Te-I(0001), t_film = 15.9 Å / r2SCAN+D4 (remark: doubtful: it includes the strain energy of another functional's geometry) / surface energy σ 0.51 J/m^2
ordered In0.5Al0.5As0.5Sb0.5 in R3m, neutral vacant Al site (VAl), simulation box of 28 atoms / PBEsol / DOS near E_F (about ±0.4 eV) 0.410 states/eV per atom
Pb3S2Se in P-3m1, (11-20) surface, 8.4 Å film / PBEsol / calculated E_g (direct) 1.214 eV
HgY(110) in Pm-3m, t_film = 10.4 Å / r²SCAN / work function 3.62 eV